Simulation summary

| Formula | Case | Theory | Remark | ΔE (P_up state minus P_down state) [J/m2] |
|---|---|---|---|---|
| (001)-oriented polar orthorhombic Hf₀.₅Zr₀.₅O₂ (space group Pca2_1) between short-circuited oxygen-terminated RuO₂(100) electrodes | 8 cation planes thick, ordered alloy, rutile RuO2 strained to fit the film, abrupt single-domain model, polarization counted from cubic fluorite, with 1/2 O added for each outermost cation at its top interface | LDA on r2SCAN+rVV10 geometries | not checked against measurements | -0.73 |